DFT results

When the (011) surface of Magnéli phase V₈O₁₅ (top layer O, then O, O, 2 O and V) is calculated with r2SCAN meta-GGA, the work function Φ is 5.31 eV.